Simulation summary

At the transition-state theory on r2SCAN+rVV10 level, the etch step (*O)3SiF + H2O(g) → (*O)2SiF(OH) + *OH (H2O breaking the Si-O back bond) on α-quartz SiO2(10-10) with a vicinal silanol density of 7.6 nm⁻² (lateral cell size: 1.31 nm²) (remark: this method missed its lab check on barriers) shows a common logarithm of the rate in s⁻¹ per empty site for crossing the barrier from the gas at 1 Torr and 250 °C of -5.6, a common logarithm of the rate in s⁻¹ per empty site for crossing the barrier from the gas at 1 Torr and 600 °C of -2.7, a log₁₀[k(25 °C)/s⁻¹] for reaction from the adsorbed complex of -13.2, a log₁₀[k(250 °C)/s⁻¹] for reaction from the adsorbed complex of -2.4 and a log₁₀[k(600 °C)/s⁻¹] for reaction from the adsorbed complex of 3.3.
At the transition-state theory on HSE06-D3(BJ)//r2SCAN+rVV10 level, the reaction SiH3CH3(g) + H* → SiH2CH3* + H2(g) (exchange with a surface group; the two bonds swap partners) at a surface Ge atom on H-terminated Ge(111) (1.25 nm² simulation cell) (remark: not checked against measurements) shows a lg(r/s⁻¹) per free surface site, gas → TS, 1 Torr, 300 °C of -15.1, a lg(r/s⁻¹) per free surface site, gas → TS, 1 Torr, 400 °C of -12.4, a lg(r/s⁻¹) per free surface site, gas → TS, 1 Torr, 500 °C of -10.4, a lg(k/s⁻¹), adsorbed state → TS, at 300 °C of -7.5, a lg(k/s⁻¹), adsorbed state → TS, at 400 °C of -4.6 and a lg(k/s⁻¹), adsorbed state → TS, at 500 °C of -2.5.
According to transition-state theory on r2SCAN+rVV10, the etch step (*Si)(*SiH)Si(OH)2 + H2O(g) → (*Si)Si(OH)3 + *SiH2 (H2O breaking the Si-Si chain bond; once the site has reacted with 1 H2O) on (110)-oriented silicon in which every top surface atom carries one H atom (lateral cell size: 1.25 nm²) (remark: this method missed its lab check on barriers) has a common logarithm of the rate in s⁻¹ per empty site for crossing the barrier from the gas at 1 Torr and 25 °C of -16.1, a common logarithm of the rate in s⁻¹ per empty site for crossing the barrier from the gas at 1 Torr and 250 °C of -8.4, a common logarithm of the rate in s⁻¹ per empty site for crossing the barrier from the gas at 1 Torr and 600 °C of -4.1, a log₁₀[k(25 °C)/s⁻¹] for reaction from the adsorbed complex of -13.3, a log₁₀[k(250 °C)/s⁻¹] for reaction from the adsorbed complex of -2.5 and a log₁₀[k(600 °C)/s⁻¹] for reaction from the adsorbed complex of 3.2.